{"formula": "Ge4SeS3", "sg": "P-1, No. 2", "case": "Sn_Ge, ordered alloy, Wyckoff position 2i, coordinated by 3 S at an average distance of 2.44 Å", "xc": "r²SCAN+rVV10", "net atomic charge of Sn from Bader analysis, defect charge state 0 [e]": 1.05}
{"formula": "amorphous In-Ga-Zn oxide (In:Ga:Zn = 1:1:2)", "case": "Zn atom (neighbours O at 1.89, 1.95 and 1.95 Å; H at 1.61 Å; nearest metal In at 2.88 Å; 1.61 Å from the defect) at an O vacancy holding one H (charge -1; as H on metal; the missing O was bonded to 1 In, 1 Ga and 2 Zn; nearest metals In at 1.6 Å, Ga at 1.6 Å, Zn at 2.5 Å, Ga at 2.9 Å and Zn at 2.9 Å)", "xc": "DFT (r2SCAN)", "remark": "not checked against measurements; a learned potential made the glass; metals trap two of the electrons, and in HSE06 such forms are almost never as stable as charge +1; without the cell's charged background, about 0.2 eV higher per unit of positive charge; with the core hole its sign may differ", "initial-state Zn 1s binding energy relative to the average for zinc in the defect-free film [eV]": -0.03, "initial-state Zn 1s core-level binding energy shift relative to the same atom in the defect-free structure [eV]": -0.01}
{"formula": "the aqueous half-reaction [Cu(C7H6N2)(H2O)5]²⁺ + e⁻ ⇌ [Cu(C7H6N2)(H2O)2]⁺ + 3 H2O", "case": "ligand, in any protonation state: benzimidazole", "xc": "ωB97M-V/SMD//B3LYP-D4 with no outer waters and a literature proton hydration energy", "remark": "this method missed its lab check; the method's mean absolute error on like measurements is 0.49 V", "standard redox potential (vs. SHE) [V]": 0.86}
{"formula": "bare monoclinic HfO2(001)", "case": "surface Hf atom (bonded to 5 O, and to C of the adsorbate; 0.8 Å below the adsorbate-free surface's top heavy atom) beside intact adsorbed SiMe4, coverage 0.95 per nm²", "xc": "PBEsol ΔSCF on r²SCAN+rVV10 geometries", "remark": "its lab check passed, but had no case like this; the surface is metastable, as it has a lower form; its calibration, in a metal, may not carry over; less sure for a transition metal in a compound", "Hf 4f7/2 binding energy (referenced to the vacuum level of the adsorbate-free surface, calibrated to one measured line) [eV]": 21.86}
{"formula": "(0001) surface of β-Si3N4 with NH2 and NH coverages of 6.0 and 6.0 nm⁻²", "case": "C atom (in C6H18N3Zr; bonded to 3 H and N; one of 2 alike) of the adsorbed product of the step N-Zr(NEtMe)3* + NH3 → N-Zr(NH2)(NEtMe)2* + HNEtMe (earlier: Zr(NEtMe)4 binds at N-H and loses NEtMe as HNEtMe), adsorbate coverage of 0.67 per nm²", "xc": "HSE06 ΔSCF on r²SCAN+rVV10 geometries", "remark": "its lab check passed, but had no case like this; the product may have lower forms", "C 1s binding energy (referenced to the vacuum level of the adsorbate-free surface, calibrated to one measured line) [eV]": 289.22}
{"formula": "TDMASn adsorption on bare Ti(0001)", "case": "coverage 0.84 per nm², reacted: split into SnC2H6N (on Ti), C2H5N (on Ti), 3 × H (on Ti), C2H6N (on Ti) and C2H4N (on Ti), 3 Sn-N and 3 C-H bonds opened", "xc": "r²SCAN+rVV10", "remark": "may include a change of the slab's magnetic state; the slab's magnetism is unchecked; the slab's magnetism is probably much exaggerated", "shortest adsorbate–surface Sn–Ti distance [angstrom]": 2.49, "shortest adsorbate–surface C–Ti distance [angstrom]": 2.13, "shortest adsorbate–surface N–Ti distance [angstrom]": 2.05, "shortest adsorbate–surface H–Ti distance [angstrom]": 1.84}
{"formula": "NbN", "sg": "Fm-3m, No. 225", "case": "under uniaxial strain perpendicular to (110), in-plane lattice parameters fixed", "xc": "RPBE", "remark": "in r2SCAN the structure is unstable, or nearly so, even before it's strained", "true stress at 1.2% tensile strain [GPa]": 5.06, "true stress at 3% tensile strain [GPa]": 11.9, "true stress at 6% tensile strain [GPa]": 20.9, "true stress at 9% tensile strain [GPa]": 27.4, "true stress at 12% tensile strain [GPa]": 31.2, "true stress at 15% tensile strain [GPa]": 33.3}
{"formula": "hydroxylated hexagonal La2O3(0001) surface with 10.0 OH/nm²", "case": "reaction O-AlEt2* + H2O → O-AlEt(OH)* + C2H6 (co-reactant's ligand exchange; following O-H* + AlEt3 → O-AlEt2* + C2H6; the grafted Al is bonded to one O and one OH of the surface), 1.20 nm² slab cell", "xc": "r²SCAN+rVV10", "ZPE(adsorbed state before reaction) − ZPE(separated reactants) [eV]": 0.11, "zero-point vibrational contribution to the energy of reaction, from isolated reactants to isolated products [eV]": 0.06}
{"formula": "hydroxylated (101) face of α-cristobalite SiO2 with 4.9 OH nm⁻² present as single silanols", "case": "band of the antisymmetric Hf-Cl stretch of Cl bonded to Hf (one mode per cell) at the reacting site before the step O-HfCl3* + tBuOH → O-HfCl2(OtBu)* + HCl (earlier: HfCl4 binds at O-H and loses Cl as HCl), lateral cell size 1.6 nm²", "xc": "rev-vdW-DF2", "average bond length for the stretching mode [angstrom]": 2.373}
{"formula": "an In vacancy near the interface of Al2O3 on In-terminated InP(001)", "case": "0.2 Å into the InP from interface 1, the upper cation-terminated (001) face of InP against Al2O3, at a site bonded to 3 O + 2 P", "xc": "hybrid DFT (HSE06)", "remark": "one site in one model; the defect moves or rebonds away from this site; includes a wider rearrangement of the stack; not converged with the cell's size; this method missed its lab check", "effective Hubbard correlation energy U of the defect at charge 0 [eV]": -2.26}
{"formula": "InP", "sg": "F-43m, No. 216", "case": "stretched along [100] with all other stress components relaxed to a constant 4 GPa hydrostatic pressure, stress and strain in excess of their hydrostatic values", "xc": "DFT (r2SCAN)", "remark": "past the first instability in r2SCAN", "ΔH at tensile strain ε = 25% [meV/atom]": 335.8}
{"formula": "Pca21 HfO2 with Se replacing 1.56% of the anions", "case": "uniform P → −P switching, polar ↔ spacer layer conversion, unstressed Hf32O63Se cell", "xc": "DFT (r2SCAN)", "remark": "not checked against measurements", "energy barrier for polarization reversal [meV per formula unit]": 50.9, "energy of the switched state relative to the initial state, with the dopant sites unchanged [meV per formula unit]": 23.7, "P_s along c (ΔP/2) [μC cm⁻²]": 50.2}